DFT results

cyclopentadienyl complex [AlCp(CH3CH(CH2)CH3)2] on the (Al,Ni)-terminated NiAl(110) facet by r²SCAN+rVV10//rev-vdW-DF2 (remark: the same calculation in rev-vdW-DF2 missed its lab check; some starts fell apart, so it may be short-lived) => formation energy relative to gas-phase Al(CH3CH(CH2)CH3)2Cp -1.30 eV, formation energy, ΔE_form, using solid Al, CH4 gas and H2 gas as references 10.97 eV
amorphous InGaZnO4, O atom (bonded to 2 Ga and 1 Zn; 2.63 Å from the defect) at an O vacancy holding two H (charge 0; as two H on metals; the missing O was bonded to 2 Ga and 1 Zn; nearest metals Ga at 1.7 Å, Ga at 1.9 Å, Zn at 2.0 Å, Zn at 3.8 Å and In at 3.9 Å) by DFT (r2SCAN) (remark: such values missed their lab check; a learned potential made the glass) => C_Q(¹⁷O) 3.37 MHz, EFG asymmetry parameter η 0.65
CdS in P63mc, I2 stacking fault on (0001), under 2% compressive biaxial strain in the plane by HSE06 on r²SCAN geometries => electron potential energy discontinuity at the fault, positive if higher on the cation-face side -0.053 eV
Cl-terminated Si(001)-(2×1), reaction Ge (second layer) + Si (top layer) → Ge (top layer) + Si (second layer) (direct exchange between the top two layers; the two bonded atoms swap places directly, with no adatom or vacancy to help), 2.36 nm² simulation cell by r²SCAN+rVV10 (remark: not checked against measurements) => ΔE_rxn 0.35 eV
the gas-phase dissociative ionization e⁻ + TaO(OMe)2 → Ta(OMe)2⁺ + O + 2 e⁻ by CCSD(T)//ωB97X-D3(BJ) (remark: not checked against measurements; a ground state's spin is unsure) => 0 K thermochemical threshold energy 14.36 eV
F–H bond cleavage in adsorbed HF, leaving F* and H*, on CoAl(110) with mixed Al/Co termination by optB88-vdW//rev-vdW-DF2 (remark: not checked against measurements) => ΔE_rxn (species adsorbed separately) -1.38 eV
Al in Fm-3m, pair of off-center substitutional F atoms on Al sites, 108-site supercell, 2.27 Å apart, on lattice sites 3.99 Å apart, sharing 2 host neighbours, each F beside 3 Al by RPBE on rescaled r²SCAN geometries (remark: the same calculation in r2SCAN missed its lab check on indium's pairs in Cu and Ag; takes r2SCAN's k-mesh correction, which is too large for this functional; may include binding to the vacancy beside F; the interaction reaches far, so further shells and periodic images may matter) => binding energy (positive for attraction) 0.387 eV
gas-phase dissociative ionization e⁻ + Hdmap → (CH3)2NCH2CHCH3 + OH⁺ + 2 e⁻, parent molecule: 1-dimethylamino-2-propanol by ωB97M-V//ωB97X-D3(BJ) => 0 K thermochemical threshold energy 17.09 eV
single aluminum atom adsorbed on the Ca-terminated (311) facet of Al2Ca in the C15 phase, bulk-terminated, minimum-surface-energy termination by DFT (PBEsol) (remark: the same calculation in r2SCAN missed its lab check on pure metals' adatoms; this ideal face wouldn't be stable in equilibrium) => migration energy along [0-11] 0.88 eV
D022 Al3Ti in I4/mmm, J ⟂ [1-11] within the (110) surface plane, single crystal, diffuse surfaces with p = 0, Strukturbericht D0_22 by r²SCAN + a Boltzmann size-effect model (remark: not checked against measurements; its bulk resistivity comes from a calculation that missed its lab check) => ρ(295 K) of a square wire, w = h = 5 nm 32.9 μΩ cm, ρ(295 K) of a square wire, w = h = 10 nm 21.3 μΩ cm, ρ(295 K) of a square wire, w = h = 20 nm 15.2 μΩ cm
gaseous HfHCl2, name: dichlorohydridohafnium by binary-encounter-Bethe (BEB) theory on Hartree-Fock orbitals with an ωB97M-V threshold (remark: not checked against measurements; Hartree-Fock's electronic state may differ from DFT's) => total ionisation cross section σ_ion for 8 eV electrons 0.00299 Å², total ionisation cross section σ_ion for 10 eV electrons 0.259 Å², total ionisation cross section σ_ion for 12 eV electrons 0.506 Å², total ionisation cross section σ_ion for 15 eV electrons 1.84 Å², total ionisation cross section σ_ion for 20 eV electrons 4.74 Å², total ionisation cross section σ_ion for 30 eV electrons 8.12 Å²
V_O defect in the interface region of Al2O3 on Al0.25Ga0.75N(0001), N-face (000-1) Al0.25Ga0.75N/a-Al2O3 interface 2, site 3.2 Å into the Al2O3, bonded to 3 Al by HISS (remark: one site in one model; includes a wider rearrangement of the stack; not converged with the cell's size; a lower structure may be missing; the same calculation in HSE06 missed its lab check) => effective Hubbard correlation energy U of the defect at charge +1 0.64 eV
cubic InP in F-43m, O_P defect, each chemical potential set to the energy per atom of the pure element by hybrid DFT (HSE06) (remark: not converged with the cell's size; not checked against measurements) => defect formation energy at the valence band maximum (q = 0) -0.22 eV
hydroxylated hexagonal La2O3(0001) surface at a coverage of 10.0 OH nm⁻², S atom (in C2H5S; bonded to C, and to La of the surface; accepting 4 H bonds from O) of reacted EtSH (split into C2H5S (on La) and H (on O)), surface concentration Γ = 0.83 nm⁻² by r²SCAN on r²SCAN+rVV10 geometries (remark: one of several forms of this termination; the surface is metastable, as it has a lower form; other products may be lower) => ground-state Bader charge of S -0.67 e
H–I bond cleavage in adsorbed HI, leaving H* and I*, on RhAl(110) with mixed Al/Rh termination by rev-vdW-DF2 (remark: this method missed its lab check; the saddle is mainly another motion than the bond's breaking) => reaction barrier measured from the adsorbed reactant 0.01 eV, transition-state energy referenced to the vapour-phase reactant -0.64 eV
amorphous In-Ga-Zn oxide (In:Ga:Zn = 5:1:3), O atom (bonded to 2 In and 1 Ga; 2.86 Å from the defect) at interstitial H (charge +1; as a hydroxyl; nearest metals Zn at 2.4 Å, In at 2.6 Å, Ga at 2.6 Å, In at 2.8 Å and In at 3.1 Å) by HSE06 on r²SCAN geometries (remark: such values missed their lab check; a learned potential made the glass) => C_Q(¹⁷O) 5.55 MHz
anatase TiO2 with 2 Al for Ti and 2 interstitial H in 8 formula units, lowest arrangement found, stress-free, space group P21, the ideal anatase cell's axes a ≤ b by r²SCAN+rVV10 (remark: not checked against measurements; includes local shifts around the defects) => average a-axis polar displacement of titanium atoms 0.024 Å, b component of the average Ti polar displacement 0.024 Å, mean polar off-centring of titanium along the c axis 0.000 Å, polarization estimated from nominal ionic charges 0.3 μC/cm²
amorphous oxide of In and Ga in the atomic ratio 1:1, O atom (bonded to 2 In and 2 Ga; 3.16 Å from the defect) at interstitial H (charge -1; as a hydroxyl; nearest metals Ga at 2.5 Å, In at 2.6 Å, Ga at 2.8 Å, In at 3.2 Å and In at 3.3 Å) by DFT (r2SCAN) (remark: not checked against measurements; a learned potential made the glass; metals trap two of the electrons, and in HSE06 such forms are almost never as stable as charge +1; without the cell's charged background, about 0.2 eV higher per unit of positive charge; with the core hole its sign may differ) => O 1s binding energy shift without final-state effects, relative to the O average in the defect-free film 0.97 eV, defect-induced initial-state shift in the O 1s binding energy of the same atom 0.00 eV
H-terminated Si(100)-(2×1) with one H per dimer atom, reaction Si-H* + SiH3(NSi2H6) → Si-NSi2H6* + SiH4 (ligand's swap with surface hydrogen), computational cell spanning 1.18 nm^2 by r²SCAN+rVV10 (remark: not checked against measurements) => E_ads before reaction (negative = bound) -0.44 eV, reaction energy from separated reactants to separated products -0.15 eV, reaction energy from isolated reactants to adsorbed products (before desorption) -0.31 eV, E_des of the gas-phase product 0.16 eV
SiClOC(CH3)(CHC(CH3)(O)) on the Si-terminated CoSi2(111) surface by RPBE//rev-vdW-DF2 (remark: the same calculation in rev-vdW-DF2 missed its lab check) => formation energy against CH4(g), H2O(g), SiH4(g), HCl(g) and H2(g) 5.27 eV
gas-phase ion-pair formation e⁻ + WCl5(PMe3) → WCl5⁻ + PMe3⁺ + e⁻ by PBE0-D3(BJ)//ωB97X-D3(BJ) (remark: not checked against measurements) => 0 K thermochemical threshold energy 5.92 eV
clean W(110) surface, reaction Mo(NMe2)4 → C8H23MoN4* + H* (by C-H scission; Mo(NMe2)4 = tetrakis(dimethylamido)molybdenum) at a full inhibitor layer of acetylacetone (enol) (bound by Hacac → C5H7O2* + ½ H2; 2.7 per nm²), less one molecule per cell,, 1.48 nm² periodic slab model by r²SCAN+rVV10 (remark: not checked against measurements) => ΔE_rxn (separated reactants → adsorbed products) -1.85 eV
amorphous Al2O3, reaction Al-O + HBr → Al-Br + H-O of one molecule with one Al-O bond, mean over 3 typical bonds by r²SCAN on r²SCAN+rVV10 geometries (remark: the same calculation in r2SCAN+rVV10 missed its lab check on reaction energies; a learned potential made the glass; the search is unsure in glasses with a metal; many such bonds gave no path; at some sites the attacked bond doesn't fully break) => net reaction energy E_rxn (reference: molecule in vacuum and empty glass matrix, negative values favorable) 2.86 eV
gaseous W(CO)5(NCMe), name: (acetonitrile)pentacarbonyltungsten by ωB97X-D3(BJ) => Hirshfeld atomic charge of W 0.03 e, minimum Hirshfeld charge on a single CO ligand -0.11 e, most positive stockholder (Hirshfeld) charge on a single carbon monoxide ligand -0.03 e, Hirshfeld charge on the acetonitrile ligand 0.21 e
Cu self-diffusion along the coincidence interface of Cu(111) with bcc Ta(110), matched at 14:10 surface cells, rotated by 10.2°, Ta strained by 3.1% and -2.7% by RPBE (remark: the same calculation in r2SCAN missed its lab check; an idealized interface) => Q ∥ [-101] (incl. any defect formation) 1.09 eV, Q ∥ [1-21] (incl. any defect formation) 1.09 eV, activation energy difference relative to bulk diffusion, along the easiest direction -0.61 eV
gas-phase reaction ReCp(C2H4)(CO)2 → ReCp(CO)2 + C2H4 by CCSD(T)//PBE0-D3(BJ) (remark: not checked against measurements) => bond dissociation enthalpy (BDE) at 298 K 216.7 kJ/mol
a free-standing (010) film of 5 cation layers cut from polar orthorhombic (Pmn21) HfO2, indexed on a 3.4 × 5.1 × 3.8 Å cell, bare by HSE06 on r²SCAN+rVV10 geometries (remark: not checked against measurements) => specific surface energy (mean of both faces) 1.42 J/m², relative energy ΔE referenced to monoclinic P21/c bulk 591.5 meV per cation, bulk energy of the parent phase with respect to monoclinic P21/c bulk 135.6 meV per cation, absolute difference in E_vac between the top and bottom surfaces 0.71 eV
monoclinic P21/c phase of HfO2 with 6.25 cat.% Y, a compensating O-vacancy site fraction of 1.56% and an uncompensated one of 1.56%, no applied stress, one SQS realization with cell contents Hf30Y2O62 by r²SCAN+rVV10 => ⟨Z*⟩ of Y 4.03 e, ⟨Z*⟩ of Hf 5.05 e, ⟨Z*⟩ of O -2.57 e
Ir/AlN(10-10) (single adatom, bare surface) by transition-state theory on rev-vdW-DF2 with r²SCAN+rVV10's prefactor (remark: the same calculation in r2SCAN+rVV10 missed its lab check on barriers; assumes that the spin changes freely along the path) => adatom hop rate per path along the second-easiest diffusion direction at 25 °C 1.3e-14 s⁻¹, adatom hop rate per path along the second-easiest diffusion direction at 100 °C 2.8e-09 s⁻¹, adatom hop rate per path along the second-easiest diffusion direction at 250 °C 0.0033 s⁻¹, adatom hop rate per path along the second-easiest diffusion direction at 400 °C 7.5 s⁻¹
a-In–Ga–Zn–O with cation ratio In:Ga:Zn = 1:1:4, Ga atom (bonded to 5 O; 3.89 Å from the defect) at an O vacancy holding one H (charge -1; as H on metal; the missing O was bonded to 1 In and 3 Zn; nearest metals Ga at 1.5 Å, In at 1.8 Å, Zn at 2.5 Å, Zn at 2.6 Å and Zn at 3.3 Å) by HSE06 on r²SCAN geometries (remark: such values missed their lab check; a learned potential made the glass; metals trap two of the electrons, and in HSE06 such forms are almost never as stable as charge +1) => ⁷¹Ga C_Q -16.4 MHz
C54 TiSi2(001) with one adsorbed S atom per cell, 157 Å² surface cell, with a the shortest axis and c the longest by r²SCAN + Boltzmann transport (remark: this method missed its lab check on pure metals; the bare face reconstructs in this cell) => 1 - p (0 for a specular surface) 0.547, Δρ·d per surface, thick-film limit, averaged over current directions 8.99 μΩ cm nm, surface-scattering contribution to the resistivity–thickness product per surface, thick-film limit, current along [100] 9.43 μΩ cm nm, surface-scattering contribution to the resistivity–thickness product per surface, thick-film limit, current along [010] 8.55 μΩ cm nm, σ_diff per defect 44.7 Å², resistivity-thickness product increment from surface defects, per unit areal density (1 nm⁻²), referenced to the clean surface 7.34 μΩ cm nm
β-Ga2O3 in C2/m, C migration by the vacancy mechanism, path: the lowest for long-range travel along one line, on O's site, paired with a vacancy of O, charge 0 by DFT (r2SCAN) (remark: a rival form or path lies close; not checked against measurements) => Em(ΔV/V0 = -1.5%, hydrostatic strain) 2.611 eV, Em(ΔV/V0 = +1.5%, hydrostatic strain) 2.921 eV, diffusion barrier at -2% equibiaxial strain in the (001) plane 2.066 eV, diffusion barrier at +2% equibiaxial strain in the (001) plane 3.487 eV, migration energy at -1% strain under uniaxial stress along [100] 2.480 eV, migration energy at +1% strain under uniaxial stress along [100] 3.064 eV